- clean TiN(100), reaction MoO2Cl2 → MoO2Cl2* (between the inhibitors) at a full inhibitor layer of butanoic acid (bound by nPrCOOH → C4H7O2* + ½ H2; 5.6 per nm²), less one molecule per cell,, 1.78 nm² supercell, gas pressure 10 Pa: transition-state theory on r²SCAN+rVV10 (remark: not checked against measurements; from a constrained structure, not a true saddle; the top may be a constrained point on the way into the layer; with estimated vibrations) log10(k_rev/s⁻¹) at 400 °C 0.5
- amorphous HfO2 with 6.7×10¹⁴ OH/cm², reaction C2H6ClOSi* + H* → C2H7ClOSi at a full inhibitor layer of dichlorodimethylsilane (bound by SiMe2Cl2 + H* → SiC2H6Cl* + HCl; 3.3 per nm²), 1.19 nm² periodic slab model: transition-state theory on optB88-vdW//r²SCAN+rVV10 (remark: r2SCAN+rVV10 missed its lab check on layers' densities and losses; one patch of a glass that a learned potential made; the loss may only thin the layer; the saddle may be that of another motion) log10 of the site-normalized net reaction rate in s⁻¹ at 150 °C, with competing channels neglected 2.8, log10 of the site-normalized net reaction rate in s⁻¹ at 250 °C, with competing channels neglected 6.0, log10 of the site-normalized net reaction rate in s⁻¹ at 350 °C, with competing channels neglected 8.1, log10 of the site-normalized net reaction rate in s⁻¹ at 450 °C, with competing channels neglected 9.4
- amorphous SiO2 with 4.1×10¹⁴ OH/cm², tricarbonyl(trimethylenemethane)ruthenium adsorbed on a full inhibitor layer of phenylphosphonic acid (bound by PhPO3H2 + OH* → PC6H6O3* + H2O; 3.4 per nm²), less one molecule per cell,, 1.45 nm² periodic slab model: optB88-vdW//r²SCAN+rVV10 (remark: not checked against measurements; one patch of a glass that a learned potential made; the slab has a lower form) non-dissociative adsorption energy (negative if bound) -1.04 eV